Formula	Space group	System	experiment	Functional	Remark	Result
W2N	I41/amd	-	W2N (Fm-3m): formation enthalpy = -17 kcal/mol (298 K)	DFT-LDA	-	formation energy -0.40 eV/atom
PtHfSe4	P2/m	-	-	r²SCAN+D3(BJ)	-	mean distance from the Se site to its 3 nearest neighbours 2.604 Å
Zn2CdMg2O5	R3m	uniaxial [0001] strain of +1.5%	-	r2SCAN meta-GGA	-	volume 12.7 Å³/atom
rock-salt InN	Fm-3m	-	InN (wurtzite, P63mc): Debye temperature = 660 K (calorimetric, calorimetry)	r2SCAN meta-GGA	-	Poisson's ratio (Hill average) 0.254; longitudinal speed of sound in a polycrystal 6.263 km/s; transverse speed of sound in a polycrystal 3.595 km/s; elastic Debye temperature 509.9 K
paraelectric NbLiO3	-	-	NbLiO3 (R3c): band gap = 4.0 eV (approximate)	WC	-	calculated band gap 2.47 eV
Pd2Ge	P63/mmc	under 4.5 GPa pressure	-	r2SCAN meta-GGA	-	volume 14.6 Å³/atom
SnHfO4	Cmmm	under uniaxial strain of +1% in the [001] direction, other dimensions fixed	-	DFT (PBE)	-	calculated smallest direct gap 2.053 eV
SnZnO2	P4mm	-	-	PBE+D3(BJ)	-	formation energy -1.15 eV/atom
Ti2ZrVSi4	Pmmm	-	-	r2SCAN meta-GGA	-	formation energy -0.44 eV/atom
Ba3ZrHf2O9	Cmmm	-	-	MACE-MPA-0+D3(BJ) (machine-learned potential)	-	volume 14.8 Å³/atom
ordered Mg0.5Hg0.5S5	C2/m	-	-	PBE+D3	doubtful: it includes the strain energy of another functional's geometry	formation energy -0.07 eV/atom
Ag3Cu3Sn2	Pmm2	-	-	DFT (PBEsol)	-	volume 16.1 Å³/atom
MgLi2GeO4	C2/m	-	-	PBE+D3(BJ)	-	electron effective mass 0.41 m_e
pyrochlore Ti2Yb2O7	-	-	-	HSEsol	4f levels left out	calculated band gap 4.23 eV
ordered GaP0.5As0.5	P-4m2	in the In2PAs lattice	-	DFT (PBEsol)	doubtful	shear modulus (Hill average) 31.97 GPa; Young's modulus (Hill average) 66.92 GPa; elastic constant C11 69.77 GPa; elastic constant C12 -2.38 GPa; elastic constant C13 6.38 GPa; elastic constant C33 61.07 GPa
TiHfSr2O6	I4/m	-	-	DFT (PBE)	-	volume 13.1 Å³/atom